Simulation summary

InAlLi2SeS3 (space group P1, #1) was studied in HSE06 (remark: doubtful: it includes the strain energy of another functional's geometry), where its mixing energy relative to Li2Al2SeS3 and Li2In2SeS3 in the C2 structure equals -0.608 meV atom⁻¹.